chalcopyrite LiAlTe$_2$ by G0W0 with spin-orbit coupling => calculated E$_{gap}$ 3.5 eV
O7 W2 Y2 [C2/m] by r2SCAN+U+rVV10 => calculated E$_{gap}$ 1.4 eV